Simulation summary

Formula	Symmetry	System	Functional	Remark	Result
mercury manganese sulfide (HgMn6S7)	I-4m2	-	LAK	-	largest spin moment on one atom 4.491 μB
zirconium titanium tin sulfide (ZrTiSnS6)	R-3	R-3-ordered, unlike-pair fraction 0%	HSE06+D3	-	theoretical band gap 1.31 eV
Sr12Si3GeO4	Pm	under uniaxial strain of -3% in the [001] direction	r2SCAN	-	lattice constant a 7.195 Å; lattice constant b 10.15 Å; lattice constant c 6.941 Å; density 4.167 g/cm³; mean distance to the nearest neighbour 2.665 Å; shortest distance from Sr to its first shell of neighbours 2.522 Å
BaAl2Fe2O7	P63/m	at 4.5 GPa	r²SCAN+rVV10	-	volume 12.2 Å³/atom
AgLaPt2Al2 intermetallic	P-3m1	in the MgLaPt2Al2 lattice	AM05	-	theoretical band gap 0.00 eV
Lu2Ge2O5	P-3m1	in the Sc2Ge2O5 lattice	r²SCAN+rVV10	-	hole mass (harmonic mean over directions) 1.145 m_e; median energy of the optical transitions 5.292 eV
hcp Cu	P63/mmc	+4.5% biaxial strain in the (0001) plane	PBEsol	-	density of states within about 0.2 eV of the Fermi level 0.318 states/eV per atom; mean Fermi velocity 9.576 10⁵ m/s; energy relative to the unstrained cell 37.48 meV/atom; mean in-plane stress, positive in tension 10.68 GPa
Pb2KCuS2F2	P-4m2	-	TM	doubtful: it includes the strain energy of another functional's geometry	formation energy -1.05 eV/atom
Lu9Al3SO2	P-3m1	-	PBEsol	-	bulk modulus 90 GPa
SnGe2C4Si	Ama2	-	GFN1-xTB (tight binding)	-	volume 12.2 Å³/atom
barium iron tin oxide (Ba3FeSn2O9)	P-3m1	under uniaxial strain of +1.6% in the [11-20] direction	HSE06	-	theoretical band gap 0.00 eV
TaMoFe4 intermetallic	P-3m1	-	r2SCAN	-	density of states within about 0.4 eV of the Fermi level 0.863 states/eV per atom; spin polarisation near the Fermi level 8.01 %; largest spin moment on one atom 2.711 μB